Compound; Space group; System; Method; Remark; Surface energy [J/m²]
Pt8 Zr1; I4/mmm; (110) face, 11.9 Å film; GGA-PBEsol; -; 2.08
Ag1 Pd2 Sr2; P4/mbm; (100) face, 14.8 Å film; r2SCAN+SOC; doubtful: it includes the strain energy of another functional's geometry; 0.76
As1 C2 Hf4 In1; P-6m2; (11-20) face, 5.0 Å film; DFT-LDA; doubtful: it includes the strain energy of another functional's geometry; 2.52
Mg2 O3 Sr1; Immm; (010) face, 8.3 Å film; HISS+SOC; doubtful: it includes the strain energy of another functional's geometry; 1.06
Hf3 Ir2 Mn1; P4/mmm; (110) face, 4.6 Å film; r2SCAN+rVV10; doubtful: it includes the strain energy of another functional's geometry; 2.02
Al8 Ir2 Rh1; Immm; (001) face, 11.4 Å film; HSE12s; doubtful: it includes the strain energy of another functional's geometry; 1.86
C5 Zr6; C2/m; (110) face, 4.7 Å film; GGA-PBEsol; -; 2.68
Ca1 Co2 Sn2; I4/mmm; (101) face, 7.8 Å film; GGA-PBEsol; -; 1.25
Hf4Sb2AsP; P-3m1; (11-20) surface, 9.5 Å film; r2SCAN meta-GGA; -; 1.56
L12 Ni3Ge; Pm-3m; (111) surface, 4.1 Å film; GGA-PBEsol; -; 1.88
Mg2MnNi3; P63/mmc; (10-10) surface, 4.2 Å film; r2SCAN meta-GGA; -; 1.65
Al3 Cr1 La2; P6_3/mmc; (10-10) face, 14.8 Å film; N12; doubtful: it includes the strain energy of another functional's geometry; 1.26